Calculated properties

Crystal, Space group, System, Method, Remark, Result
ZrTiPd2, P4/mmm, -, WC, -, N(E) within ~0.4 eV of EF 1.073 states/eV per atom
Ca6VO8, Fm-3m, "Cu substituting for Ca, 1 in 12", r2SCAN meta-GGA, "doubtful: the average over energy may be far from the value at the Fermi level itself, and can even change the other way", N(E) within ~0.4 eV of EF 0.136 states/eV per atom
Ga5AlAuLa, "P4mm, #99", -, r2SCAN meta-GGA, -, N(E) within ~0.4 eV of EF 0.267 states/eV per atom; energy relative to the composition-weighted average of LaAuGa6 and LaAuAl6 in their P4/mmm forms 24.75 meV per atom
Ge7C, Pm, "P substituting for Ge (site 3 of 7), 1 in 28", DFT (PBEsol), -, N(E) within ~0.4 eV of EF 0.153 states/eV per atom
TiZr2Te6, -, nanosheet, r2SCAN+SOC, doubtful, N(E) within ~0.4 eV of EF 0.314 states/eV per atom
MgYNiCu, F-43m, "neutral Mg-on-Cu antisite, 32-atom cell", SCAN, -, N(E) within ~0.4 eV of EF 0.653 states/eV per atom
VMo2WTe8, "P1, #1", "neutral antisite Te on the Mo sublattice (Te_Mo) (site 1 of 2), 24-atom cell", r2SCAN+rVV10, -, N(E) within ~0.4 eV of EF 0.413 states/eV per atom; degree of spin polarisation around EF -19.61 %; net magnetic moment of the simulation cell (spin only) 2.465 μ_B; maximum site-projected spin moment 1.244 μ_B
Pt5Fe4, "I4/mmm, #139", -, HSE06 hybrid DFT, -, N(E) within ~0.4 eV of EF 0.300 states/eV per atom; degree of spin polarisation around EF -32.83 %; maximum site-projected spin moment 3.571 μ_B
Sc2SbTe, "R3m, #160", "neutral antisite Sc on the Te sublattice (Sc_Te), 28-atom cell", r2SCAN meta-GGA, -, N(E) within ~0.4 eV of EF 0.758 states/eV per atom
W2Mo4C5Si, P3m1, "Sb substituting for Si, 1 in 4", HSEsol, -, N(E) within ~0.4 eV of EF 0.262 states/eV per atom
Cu3AsS4, "I-42m, #121", "Pb substituting for As (Pb_As), 1 in 4", TM, -, N(E) within ~0.4 eV of EF 0.339 states/eV per atom
GaCu2Pt5, "Pbam, #55", "Ag substituting for Cu (Ag_Cu), 1 in 8", DFT (PBEsol), -, N(E) within ~0.4 eV of EF 0.632 states/eV per atom
A15 AuTa3, "Pm-3n, #223", "vanadium substituting for Ta, 1 in 24", r2SCAN meta-GGA, -, N(E) within ~0.4 eV of EF 1.015 states/eV per atom; degree of spin polarisation around EF 5.58 %; net magnetic moment of the simulation cell (spin only) 5.329 μ_B; maximum site-projected spin moment 1.484 μ_B
Ti3Hf4CN6, "R3m, #160", -, DFT-LDA, -, N(E) within ~0.4 eV of EF 0.341 states/eV per atom
CaMg11Pd, C2/m, -, DFT (PBEsol), -, N(E) within ~0.4 eV of EF 0.490 states/eV per atom
purple plague (Al2Au), -, "Pb substituting for Al (Pb_Al), 1 in 16", HSE06 hybrid DFT, -, N(E) within ~0.4 eV of EF 0.246 states/eV per atom